DFT results

Within WC, copper trifluoride in R-3c, no. 167 ((10-10) in-plane biaxial strain of -2.4%) is found to have a calculated band gap of 0.0 eV.